Simulation summary

MACE-MPA-0 (machine-learned potential) run on rutile TiO₂, +3% uniaxial deformation along [001] finished: elastic strain energy = 9.716 meV per atom, axial stress under uniaxial loading (tensile positive) = 9.597 GPa